Simulation summary

At the r²SCAN level, W2N [No. 194] ((10-10) plane strained biaxially by +4.5%, remaining dimensions unchanged) shows a mean NN distance of 2.219 angstrom, a shortest center-to-vertex distance in the N coordination polyhedron of 2.219 angstrom and a d_max from N to its first coordination shell of 2.252 angstrom.

At the r²SCAN level, ordered Ga0.2Al0.8P [No. 82] ((110) plane strained biaxially by +1%, remaining dimensions unchanged) shows a mean NN distance of 2.383 angstrom, a shortest center-to-vertex distance in the P coordination polyhedron of 2.383 angstrom and a d_max from P to its first coordination shell of 2.390 angstrom.

According to r²SCAN, K3Sc2AlSb3H3 [No. 146] (with the lattice vectors of Rb3Sc2AlSb3H3) has a mean NN distance of 2.304 angstrom and an average of the 3 shortest interatomic distances from the K site of 2.899 angstrom.

At the r²SCAN level, HfWGa4 [No. 216] shows a mean NN distance of 2.693 angstrom, a length of lattice vector a of 7.205 angstrom and an average of the 6 shortest interatomic distances from the Ga site of 2.547 angstrom.

At the r²SCAN level, hexagonal ZnTe [No. 186] (strained +5.4% in shear between [1-100] and [11-20]) shows a mean NN distance of 2.631 angstrom, a shortest center-to-vertex distance in the Zn coordination polyhedron of 2.631 angstrom and a d_max from Zn to its first coordination shell of 2.665 angstrom.

According to r²SCAN, MgCdZn2O4 [No. 119] ((001) plane strained biaxially by +3%, remaining dimensions unchanged) has a mean NN distance of 2.125 angstrom, a shortest center-to-vertex distance in the Cd coordination polyhedron of 2.285 angstrom and a d_max from Cd to its first coordination shell of 2.316 angstrom.

According to HSE06, Ag2CdZrS4 [No. 121] ((100) plane strained biaxially by -1.5%, remaining dimensions unchanged) has a mean NN distance of 2.457 angstrom, a shortest center-to-vertex distance in the S coordination polyhedron of 2.409 angstrom and a d_max from S to its first coordination shell of 2.540 angstrom.

According to r²SCAN, Ba2Bi2O2Te3 [C2/m] (on the lattice of Ba2Bi2O2Se3) has a mean NN distance of 2.509 angstrom and a mean first-shell distance at the Te site of 3.242 angstrom.

According to r²SCAN, ordered Mg0.5Zn0.5O [No. 129] ((001) plane strained biaxially by -3%, remaining dimensions unchanged) has a mean NN distance of 2.057 angstrom, a shortest center-to-vertex distance in the Zn coordination polyhedron of 2.057 angstrom and a d_max from Zn to its first coordination shell of 2.162 angstrom.

According to r²SCAN, Ti2NbMoN2 [No. 44] (with the lattice vectors of Ti2VMoN2) has a mean NN distance of 2.035 angstrom and an average of the 3 shortest interatomic distances from the Nb site of 2.038 angstrom.

According to r²SCAN, Ag2LaYSe4 [No. 10] (with the lattice vectors of Na2LaYSe4) has a mean NN distance of 2.964 angstrom and an average of the 6 shortest interatomic distances from the Ag site of 3.033 angstrom.

According to r²SCAN, CsCl-type RuSi (strained +2.25% in shear between [110] and [001]) has a mean NN distance of 2.496 angstrom, a shortest center-to-vertex distance in the Ru coordination polyhedron of 2.496 angstrom and a d_max from Ru to its first coordination shell of 2.550 angstrom.

According to r²SCAN, Sn2PbSi5 [P-42m] (on the lattice of Sn2GeSi5) has a mean NN distance of 2.420 angstrom and an average of the 4 shortest interatomic distances from the Pb site of 2.571 angstrom.

At the r²SCAN level, Ti6Mn3Al2Tl [No. 65] (with the lattice vectors of Ti6Mn3TlIn2) shows a mean NN distance of 2.662 angstrom and an average of the 12 shortest interatomic distances from the Al site of 2.972 angstrom.

At the HSE06 level, Rb2Au2HfS4 [C222] (on the lattice of Rb2Ag2HfS4) shows a mean NN distance of 2.703 angstrom and an average of the 4 shortest interatomic distances from the Au site of 2.591 angstrom.

At the r²SCAN level, ordered Sn0.25Si0.75 [No. 166] ((0001) plane strained biaxially by +3%, remaining dimensions unchanged) shows a mean NN distance of 2.455 angstrom, a shortest center-to-vertex distance in the Si coordination polyhedron of 2.365 angstrom and a d_max from Si to its first coordination shell of 2.631 angstrom.

According to r²SCAN, CaBiS3 [No. 12] (with the lattice vectors of CaBiSe3) has a mean NN distance of 2.550 angstrom and a mean first-shell distance at the S site of 2.848 angstrom.

According to r²SCAN, TiNiCo5 [P4/mmm] (on the lattice of TiNiPt5) (remark: doubtful) has a mean NN distance of 2.612 angstrom and a mean first-shell distance at the Co site of 2.704 angstrom.

At the HSE06 level, Rb2PtBr6 [No. 225] (with the lattice vectors of Rb2PtCl6) shows a mean NN distance of 2.707 angstrom and a mean first-shell distance at the Br site of 2.456 angstrom.

According to r²SCAN, KBrCl2 [No. 166] (strained +1.5% in shear between [1-100] and [0001]) has a mean NN distance of 2.599 angstrom, a shortest center-to-vertex distance in the Cl coordination polyhedron of 2.411 angstrom and a d_max from Cl to its first coordination shell of 2.411 angstrom.

According to r²SCAN, RbLiZnS2 [No. 15] ((100) plane strained biaxially by +4.5%, remaining dimensions unchanged) has a mean NN distance of 2.655 angstrom, a shortest center-to-vertex distance in the Zn coordination polyhedron of 2.406 angstrom and a d_max from Zn to its first coordination shell of 2.416 angstrom.

At the r²SCAN level, ordered W0.625Mo0.375 [No. 229] (with the lattice vectors of Ta5Mo3) shows a mean NN distance of 2.805 angstrom and an average of the 8 shortest interatomic distances from the W site of 2.805 angstrom.

At the r²SCAN level, CaOsRuO6 [No. 149] (with the lattice vectors of SrOsRuO6) (remark: doubtful) shows a mean NN distance of 2.016 angstrom and an average of the 6 shortest interatomic distances from the Ca site of 2.489 angstrom.

According to PBEsol, InGaPSb [No. 160] (with the lattice vectors of InGaAsSb) has a mean NN distance of 2.567 angstrom and an average of the 4 shortest interatomic distances from the P site of 2.569 angstrom.